First-principles data

| compound | space group | case | functional | remark | defect formation energy [eV] |
|---|---|---|---|---|---|
| Tl2Cu2HfSe4 | C2/m | neutral Tl vacancy, 27-atom cell, from the pure elements | GGA-PBEsol | - | 0.46 |
| Cd2 Sn1 Te5 Zn2 | Cm | neutral Zn on the Cd site, supercell size: 30 atoms, reference: pure elements | r²SCAN | - | 0.06 |
| SnSi3C2Ge2 | Pm | neutral Si vacancy (site 6 of 6), 32-atom cell, from the pure elements | GGA-PBEsol | - | 2.48 |
| Ag2 As2 Ca1 Li2 | R3̄m | neutral As on the Ag site, supercell size: 28 atoms, reference: pure elements | r²SCAN | - | 1.01 |
| Mo14 Nb1 W1 | P4/mmm | neutral interstitial H, supercell size: 32 atoms, reference: pure elements | HSE06 | doubtful: it includes the strain energy of another functional's geometry | 0.38 |
| Ruddlesden-Popper SrGd₂Al₂O₇ | - | neutral O vacancy defect (site 2 of 3), supercell size: 48 atoms, reference: pure elements | SevenNet-0+D3(BJ) (machine-learned potential) | - | 6.74 |
| Hf2 La1 Pd9 | P4/mmm | neutral Pd vacancy defect (site 3 of 4), supercell size: 24 atoms, reference: pure elements | MACE-MPA-0 (machine-learned potential) | - | 2.39 |
| Ba3 O9 Ta2 Ti1 | P3̄m1 | neutral Ta vacancy defect, supercell size: 45 atoms, reference: pure elements | HSE06 | doubtful: it includes the strain energy of another functional's geometry | -0.06 |
| LiMgPtSb | F-43m | neutral Pt-on-Sb antisite, 32-atom cell, from the pure elements | vdW-DF | doubtful: it includes the strain energy of another functional's geometry | -1.24 |
| CsPH | P1 | neutral H vacancy (3-fold site), 36-atom cell, from the pure elements | r2SCAN+D4 | - | 0.65 |
| ordered Cd₀.₈₇₅Hg₀.₁₂₅S | P3m1 | neutral Cd vacancy defect (site 4 of 7), supercell size: 48 atoms, reference: pure elements | PET-OMat-S (machine-learned potential) | - | 3.70 |
| Ni3 Pd1 Pt1 | C2/m | neutral Ni vacancy defect (next to 7 Ni, 2 Pd and 3 Pt), supercell size: 30 atoms, reference: pure elements | PET-OMat-S (machine-learned potential) | - | 1.32 |
| C1 N5 Nb4 V2 | P3m1 | neutral C vacancy defect, supercell size: 48 atoms, reference: pure elements | SOGGA | doubtful: it includes the strain energy of another functional's geometry | 1.53 |
| antimony monophosphide (SbP) | P1̄ | neutral interstitial O, in the antimony-rich limit, using a cell of 36 atoms | rVV10 | - | -1.50 |
| Cs1 Rb1 Te1 | P4/nmm | neutral Rb vacancy defect, supercell size: 24 atoms, reference: pure elements | HSE06 | doubtful: it includes the strain energy of another functional's geometry | 2.93 |
| Co7Pd | P-6m2 | neutral Co vacancy (site 3 of 3), 24-atom cell, Co-rich | r2SCAN+rVV10 | doubtful: it includes the strain energy of another functional's geometry | 1.79 |
| MgLa2Ni3Sb4 | P-4m2 | neutral Sb vacancy (site 1 of 3), 30-atom cell, from the pure elements | MS-B86bl | doubtful: it includes the strain energy of another functional's geometry | 1.63 |
| Al1 Ga2 P3 | Cc | neutral Al vacancy defect, supercell size: 48 atoms, reference: pure elements | GGA-PBEsol | doubtful | 4.76 |
| Pt3 Se8 Sn1 | P3̄m1 | neutral Pt on the Se site (site 1 of 4), supercell size: 36 atoms, reference: pure elements | SCAN+rVV10 | doubtful: it includes the strain energy of another functional's geometry | 1.15 |
| CuAlF6 | R-3 | neutral H interstitial, 32-atom cell, from the pure elements | PET-OMat-S (machine-learned potential) | - | -2.06 |
| Al4 Co2 Rh1 | R3̄m | neutral Rh vacancy defect, supercell size: 28 atoms, reference: pure elements | PET-OMat-S (machine-learned potential) | - | 2.38 |
| As2 Au1 Cu1 K4 | C2/m | neutral Cu vacancy defect, supercell size: 32 atoms, reference: pure elements | r²SCAN | - | 0.96 |
| Mg3CdS2Se2 | Cmm2 | neutral Se vacancy, 32-atom cell, from the pure elements | LDA | doubtful: it includes the strain energy of another functional's geometry | 3.64 |
| Cr5 V3 | Im3̄m | neutral vanadium on the Cr site (next to 2 Cr and 6 V), in the chromium-rich limit, using a cell of 32 atoms | SevenNet-0 (machine-learned potential) | - | 0.42 |